- Bi2 Na1 O6 Sb1 (space group P$\bar{1}$, #2), spin-restricted: r2SCAN+rVV10 volumetric mass density 7.67 g cm⁻³, E$_{coh}$ 4.14 eV atom⁻¹
- CON2S2 (space group C2/c): HSE06+D3 computed band gap 1.70 eV